Computed values

Sn2PtSe6 (C2/m, No. 12), ε_biax = +2% in the (001) plane, all other strains zero; hybrid DFT (HSE06); computed smallest direct gap 1.580 eV
Rb2K2ZnP2 (R-3m, No. 166), [1-100] axis strained uniaxially by +2.4%; hybrid DFT (HSE06); computed smallest direct gap 1.589 eV; energy relative to the unstrained cell 1.440 meV/atom; uniaxial stress, positive in tension 0.526 GPa
Ba2PbAsBi (Cmc21), on the lattice of Ba2HgAsBi; DFT (r2SCAN) (remark: doubtful: the gap is so narrow that the bands may be crossed or inverted); computed smallest direct gap 0.532 eV
C10H8I2N2Pd (C2/c); HISS+SOC; computed smallest direct gap 2.720 eV; hole mass (harmonic mean over directions) 1.991 m_e